crystal & symmetry & case & method & remark & result \\
\hline
La2Pd2O5 & P42/m & O vacancy, site 2e at 0 0 0.25, in the growth that favours it most & r2SCAN with HSE06 band edges & further charges may be stable & E_f(q = +2, EF = E_VBM) -0.52 eV \\
Zn2SnSiAs4 & I-4 & (101) surface, ending in half a plane of Zn over As, from the bulk band edges & DFT-r2SCAN & - & electron affinity (EA) 4.04 eV \\
Cu2Nb8O21 & C2/m & - & DFT-r2SCAN & - & formation energy per atom -2.65 eV atom⁻¹ \\
orthorhombic Zn2NiO4 (zinc nickel oxide) & Imma & (011) surface plane, outermost layer O (out of 3 O), subsurface O, Zn2Ni, O, 3 O and Zn & DFT-r2SCAN & - & work function Φ 6.70 eV \\
monoclinic CdCu2GeS3Te & Cm & N_Te, under the most favorable growth conditions for the defect & r2SCAN with HSE06 band edges & - & formation energy with the Fermi level at midgap 2.66 eV \\
SbAs3Se6 & P21/m & Se vacancy, site 2e at 0.98 0.25 0.63 & r2SCAN+rVV10 with HSE06 band edges & further charges may be stable & zero-phonon line (ZPL) for electron capture at q = +1 0.62 eV; Franck-Condon shift dFC for capture of an electron by a center of charge +1 0.46 eV; average phonon energy for electron capture in charge state +1 12 meV; S (Huang–Rhys, lower bound) for e⁻ capture at q = +1 38.5; classical electron capture barrier ΔEb (initial charge +1) 0.01 eV \\
monoclinic TiWO4 (titanium tungsten oxide) & P2/m & (100) surface plane, outermost layer 2 O, subsurface O and TiW2, from the bulk band edges & r2SCAN+U & - & electron affinity (EA) 4.88 eV \\
monoclinic AgAsSSe & Pm & (100) surface plane, outermost layer S, subsurface As & DFT-r2SCAN & - & work function Φ 5.43 eV \\
monoclinic Ca4Nb2O9 (calcium niobium oxide) & P21/c & F_O, on the 4e position, fractional coordinates 0.17, 0.17, 0.55 & r2SCAN with HSE06 band edges & further charges may be stable & photoluminescence linewidth at room temperature for recombination of a valence-band hole with the defect in charge state 0 0.70 eV \\
elemental silicon & - & (Ga_Si–Se_Si) defect complex & DFT-HSE06 & shallow levels aren't counted & most positive stable charge state 1 e; lowest stable charge state 0 e \\
PrRh2P2 & P4/nmm & (001) surface, ending in half a plane of P over Pr and, on the other side, ending in half a plane of P over 2 Rh & DFT-r2SCAN & - & average surface energy 1.45 J/m2; mean surface stress (fxx + fyy)/2 (tension positive) -0.1 N/m \\
CuAu-ordered Ga0.5Al0.5As & P-4m2 & As_Ga & r2SCAN with HSE06 band edges & - & emission linewidth at room temperature for electron capture by the +1 charge state 0.23 eV \\
tetragonal Ga2S4Te & I4/m & Br_S & DFT-HSE06 & - & ε(+/−) − Ev 1.60 eV; Ec − ε(+/−) 0.98 eV \\
wolframite-type indium orthovanadate & - & interstitial vanadium & DFT-HSE06 & further charges may be stable & ε(5+/4+) − Ev 1.56 eV; Ec − ε(5+/4+) 1.48 eV; ε(4+/+) − Ev 1.65 eV; Ec − ε(4+/+) 1.38 eV \\
monoclinic PtIrTe4 (platinum iridium telluride) & P2/m & - & r2SCAN+rVV10 & - & exfoliation energy per unit area 43.4 meV Å⁻²; per-atom exfoliation energy 201 meV per atom; density of states D(EF) of the free-standing layer 0.59 per eV per atom; single-layer work function Φ 5.11 eV; single-layer thickness (outermost atoms, center to center) 2.93 Å \\
alpha-aluminium oxide & - & (La_Al–Si_Al) defect complex & DFT-r2SCAN & - & metastable ε(+/0) − Ev 6.62 eV; metastable ε(0/−) − Ev 5.70 eV; metastable ε(−/2−) − Ev 6.75 eV \\
Sr2CaMoO6 & P21/c & Li on Ca's site, in the growth that favours it most & r2SCAN with HSE06 band edges & - & formation energy with the Fermi level at midgap 0.46 eV \\
weberite-type calcium pyroantimonate & - & V_Ca, Wyckoff 4c, x = 0.25, y = 0.25, z = 0.25, in the chemical potential limit that most favors the defect & r2SCAN with HSE06 band edges & - & E_f(q = +3, EF = E_VBM) 1.39 eV; E_f(q = -1, EF = E_VBM) 5.01 eV; E_f(q = -2, EF = E_VBM) 6.72 eV \\
Ag2HgSnS4 & Pmn21 & (010) surface, ending in Ag2S2 over S, from the bulk band edges & DFT-HSE06 & - & VBM depth below vacuum 6.03 eV \\
trigonal BBrO3Pb2 & P321 & V_Br & r2SCAN with HSE06 band edges & - & number of unpaired electrons per defect of charge +1 0.00; number of unpaired electrons per defect of charge 0 1; number of unpaired electrons per defect of charge -1 0.00 \\
β-gallia & - & (Al_Ga–Cl_O) defect complex & DFT-r2SCAN & - & lowest total energy found for defects 3.53 Å apart minus that of the nearest pair in the +1 charge state -0.02 eV; lowest total energy found for defects 3.65 Å apart minus that of the nearest pair in the +1 charge state -0.04 eV; lowest total energy found for defects 4.4 Å apart minus that of the nearest pair in the +1 charge state -0.10 eV \\
half-Heusler AuErSn & F-43m & (110) surface plane, outermost layer AuErSn, subsurface AuErSn, from the bulk band edges & DFT-r2SCAN & 4f levels left out & VBM depth below vacuum 4.05 eV \\
BaVSi2O7 & I4/m & (103) surface, ending in O over O, O and BaSiO & r2SCAN+U & - & energy of filled surface states above the top of the valence band 0.69 eV; direction-averaged surface stress (tensile positive) 0.5 N/m \\
trigonal Ti6O (titanium oxide) & P-31c & one oxygen and one titanium atom with their lattice sites swapped, charge: 0 & DFT-r2SCAN & ends as another defect, in which an exchanged atom lies far from the site that it was given & formation energy of a close antisite pair 5.01 eV \\
germanium & - & (In_Ge–Li_i) defect complex & DFT-r2SCAN & - & complex binding energy (In_Ge^{-} + Li_i^{+} → (In_Ge-Li_i)^{0}, > 0 is attractive) 0.36 eV \\
tetragonal Sr2CoN2 (strontium cobalt nitride) & I4/mmm & (101) surface plane, outermost layer Sr, subsurface N & DFT-r2SCAN & - & on-site magnetic moment μ of the outermost Co atoms 2.05 Bohr magnetons \\
Ge2Se3S & Cm & (20-1) surface, ending in Se over S, from the bulk band edges & DFT-HSE06 & - & VBM depth below vacuum 6.49 eV \\
Lu6Ge4O17 & P2/c & interstitial Lu & r2SCAN with HSE06 band edges & further charges may be stable & ε(3+/+) − Ev 3.59 eV; Ec − ε(3+/+) 1.78 eV \\
BaSb2B4O12 & C2/c & (010) surface, ending in 2 O over Ba (out of BaB2), 2 B (out of BaB2), 2 O and 2 O, from the bulk band edges & DFT-r2SCAN & - & VBM depth below vacuum 8.42 eV \\
hexagonal ZnMoN2 (zinc molybdenum nitride) & P63mc & (0001) surface plane, outermost layer N, subsurface Mo & DFT-r2SCAN & - & work function Φ 7.05 eV \\
orthorhombic dicalcium germanide & Pnma & N_Ge, under the most favorable growth conditions for the defect & r2SCAN with HSE06 band edges & - & formation energy with the Fermi level at midgap 1.23 eV \\
hexagonal Ca-Pd-Pb compound CaPdPb & P-62m & (10-10) surface plane, outermost layer Ca, subsurface Pd & DFT-r2SCAN & - & outward shift δz of outer Ca atoms with respect to mid-slab -0.16 Å \\